Computed values

Within DFT-r2SCAN, substitutional Sb on Si sites at the (110) twin boundary of MnP-type NiSi (A = 0.68 nm² per solute) (remark: not checked against measurements) is found to have a segregation energy from a substitutional site in bulk NiSi (negative if bound) (most stable site) of -0.21 eV.